According to PET-OMat-S (machine-learned potential), CrMoB8 [C2/m] (under biaxial strain of +3% in the (010) plane) has a ΔE vs. the undeformed cell of 30.50 meV per atom and a ⟨σ∥⟩ (tension positive) of 19.32 GPa.